substitutional nitrogen impurity (N_O) in low-density (5.53 g cm⁻³) amorphous InGaZnO$_4$, fourfold-coordinated O site, originally 1.86 Å from Ga, 1.94 Å from Zn, 2.32 and 2.40 Å from two In
functional: DD-PBE0
remark: a learned potential made the glass; not checked against measurements, and a related check on crystals missed; a single hole may be bound too weakly; one site in one model
transition level below conduction band (+1/0): 1.57 eV
transition level below conduction band (0/-1): 1.52 eV
transition level above valence band (+1/0): 2.15 eV
transition level above valence band (0/-1): 2.19 eV